{"formula": "Ag3TiZn12", "sg": "No. 123", "xc": "r²SCAN", "calculated VBM–CBM gap [eV]": 0.00}